Calculated properties

| Formula | Case | Method | Remark | Result |
|---|---|---|---|---|
| bare C54-phase TiSi₂(001) | surface Ti atom (bonded to 6 Si, and to F and N of the adsorbate; 0.1 Å above the adsorbate-free surface's top heavy atom) beside reacted NF3 (split into N (on Si and Ti), F (on Si) and 2 × F (on Ti)), adsorption density 0.64 nm⁻² | r2SCAN on r2SCAN+rVV10 geometries | the thin slab distorts; the surface is metastable, as it has a lower form; other products may be lower | atoms-in-molecules (AIM) charge on Ti in the ground state 1.57 e; net Bader charge of the core-ionized titanium atom, core-hole charge included 1.17 e |
| m-ZrO₂(010) with TiN(001) top and bottom electrodes and 5.5 additional O atoms per nm² | Ti atom (bonded to 2 O at 1.91 to 1.95 Å and 5 N at 2.07 to 2.59 Å; 0.4 Å outside the electrode's outer plane) in a stack | DFT (r2SCAN) | one small model of the interface | titanium net charge from Bader partitioning of the ground-state density 2.15 e |
| pristine TiN (100) facet | surface Ti atom (bonded to 5 N, and to O of the adsorbate; 0.1 Å below the adsorbate-free surface's top heavy atom; one of 3 alike) beside intact adsorbed tricarbonyl(2,3-dimethylbutadiene)ruthenium, adsorption density 0.86 nm⁻² | r2SCAN on r2SCAN+rVV10 geometries | - | atoms-in-molecules (AIM) charge on Ti in the ground state 1.89 e; net Bader charge of the core-ionized titanium atom, core-hole charge included 1.51 e; initial-state Ti 2p3/2 CLS range over like atoms (max − min) 0.06 eV |
| anatase (titanium(IV) oxide) | substitutional Mg on the Ti site (Mg(Ti)), charge 0, atom: Ti with 6 O at 1.78 to 2.03 Å, 3.2 Å from the defect | DFT (r2SCAN) | metastable, as the same atoms form a lower defect | QTAIM atomic charge of Ti in the ground state 2.28 e; Ti Bader charge variation ΔQ with respect to the perfect lattice -0.05 e |